DFT results

Q: What does rev-vdW-DF2 give for an adsorbed N atom on Co/Si-terminated CoSi(100) in the presence of preadsorbed Si (15.4 atoms nm⁻²) (1.17 nm² cell) (remark: this method missed its lab check on clean surfaces; the surface itself rearranges)?
A: The reaction energy of formation from gaseous NH₃ and gaseous H₂ is -0.52 eV and the adsorption energy difference from the bare surface (positive if weaker) is -1.30 eV.